Q: What does ωB97M(2) with measured sublimation enthalpies give for the reaction Mo(N(CH3)2)4(g) + 2 CH3CH(CH3)OH(g) → Mo(s) + 2 CH3C(CH3)O(g) + 4 HN(CH3)2(g) (remark: the same calculation in ωB97M-V missed its lab check)?
A: The ΔH$_{rxn}$(298 K) is -0.75 eV.